Simulation summary

* GaAlSSe2 (space group Cc), (010) surface, 23.0 Å film: GGA-PBEsol electron affinity 3.96 eV
* tetragonal Sr2Sb2Te (space group I4/mmm), (101) surface, t_film = 4.2 Å: MS0 electron affinity 2.85 eV
* trigonal SrCoO6At (space group P312), (11-20) surface, t_film = 5.2 Å: SCAN electron affinity 5.29 eV
* orthorhombic CdHg2S2Se (space group Cmc21), (010) surface, t_film = 7.3 Å: GGA-PBEsol electron affinity 4.69 eV
* triclinic AgBSe2 (space group P-1), isolated sheet, thickness 1 layer: PBEsol+D3(BJ) electron affinity 4.03 eV
* CdGeN2, (010) film, about 14 Å thick (on the ordered crystal's own axes), with Hg for the outermost Cd: GGA-PBEsol electron affinity 4.95 eV
* InAlS3 (space group C2/m), sheet, 1 layer: optPBE-vdW electron affinity 5.50 eV
* CsTlCu2Cl4 (space group I222), (100) surface, 11.1 Å film: r²SCAN electron affinity 2.35 eV